Task: estimate the r²SCAN result for ordered In0.375Al0.625P (space group Cm, monoclinic).
Answer: direction-averaged hole mass m_h (harmonic mean) 0.326 m_e